{"formula": "ZnO", "case": "magnesium hopping between interstitial positions, path: the lowest for long-range travel within one plane, charge +2", "xc": "HSE06 hybrid DFT", "remark": "not checked against measurements", "activation energy for migration [eV]": 0.97}
{"formula": "Si adatom on the Hf/Si-terminated C49-HfSi2(001) surface", "case": "ideal cut", "xc": "r2SCAN meta-GGA", "remark": "this method missed its lab check on pure metals' adatoms; uses lower magnetic states in which it wasn't relaxed; this ideal face wouldn't be stable in equilibrium", "migration energy along [100] [eV]": 0.54, "Em along [100] (from the lowest metastable state on the path) [eV]": 0.12}
{"formula": "ZrAl3", "sg": "I4/mmm", "case": "zirconium vacancy, D023 structure", "xc": "RPBE", "remark": "the same calculation in r2SCAN missed its lab check on diffusion in compounds", "migration barrier in the basal plane [eV]": 3.29, "sum of defect formation energy and basal-plane migration barrier, stoichiometric crystal at 300 °C [eV]": 4.71}
{"formula": "Al2Cu", "sg": "I4/mcm", "case": "V_CuV_Al", "xc": "r2SCAN meta-GGA", "remark": "this method missed its lab check on diffusion in compounds; a lower path may exist", "migration barrier in the basal plane [eV]": 0.77, "sum of defect formation energy and basal-plane migration barrier, stoichiometric crystal at 300 °C [eV]": 2.77}